Computed values

DFT (r2SCAN) gives monoclinic SeZr₂ (C2/m) a width of the photon-energy range with hyperbolic dispersion of 0.00 eV and an average interband dielectric loss factor ε″ over the 800–2500 nm band of 27.